At the DFT-PBEsol level, PtPd₂Tl (P4/mmm, #123) shows a lowest optical phonon at the zone centre (negative if imaginary) of 90.66 cm⁻¹.

According to DFT-PBEsol, Sr2ZrPd3Sb4 (P-4m2) has a lowest optical phonon at the zone centre (negative if imaginary) of 34.80 cm⁻¹.